First-principles data

Sb3AsSe6 (P21/m), sheet, 1 layer
functional: r2SCAN+D3(BJ)
electron affinity: 4.33 eV

MgLu$_{2}$TiO$_{6}$(11$\bar{2}$0) surface (R$\bar{3}$), 10.9 Å thick layer
functional: DFT-HSE06
electron affinity: 2.06 eV

Na$_{2}$CdSiSe$_{4}$(100) surface (I$\bar{4}$), 13.4 Å thick layer
functional: DFT-HSE06
electron affinity: 3.32 eV

Sr2MgSb2 (Cmc21), (100) surface, 9.5 Å film
functional: DFT-HSE06
electron affinity: 2.87 eV